Calculated properties

1. Ta3Nb3S4O4 (space group Pm): rSCAN (remark: doubtful: it includes the strain energy of another functional's geometry) mixing enthalpy with respect to Pm Nb3S2O2 and Pm Ta3S2O2 4.895 meV/atom